Simulation summary

Crystal, Space group, Functional, Remark, Enthalpy of mixing ΔH_mix from the I222 end members BaAg2VS4 and BaAg2VSe4 [meV/atom]
BaAg2VSe2S2, #5, r2SCAN meta-GGA, doubtful: it includes the strain energy of another functional's geometry, 4.381